Computed values

| Compound | System | Method | Remark | ¹¹⁵In quadrupolar coupling constant C_Q [MHz] |
|---|---|---|---|---|
| amorphous InGaZnO₄ | In atom (bonded to 6 O; 2.67 Å from the defect) at interstitial H (charge -1; as a hydroxyl; nearest metals Zn at 2.4 Å, Zn at 2.4 Å, Zn at 2.5 Å, In at 2.7 Å and Ga at 2.8 Å) | HSE06 on r²SCAN geometries | such values missed their lab check, which had only other elements; a learned potential made the glass; metals trap two of the electrons, and in HSE06 such forms are almost never as stable as charge +1; includes a lasting rearrangement of the glass | -261 |